First-principles data

formula; case; theory; remark; segregation energy from an interstitial site in bulk Mo (negative if bound) [eV]
O at a Σ = 7 (321)[-111] symmetric tilt boundary in BCC Mo; substituting on the most compressed Mo site, one solute atom per 0.93 nm²; DFT (r2SCAN); "this method missed its lab check; the solute relaxes over 1 Å off that site"; -1.06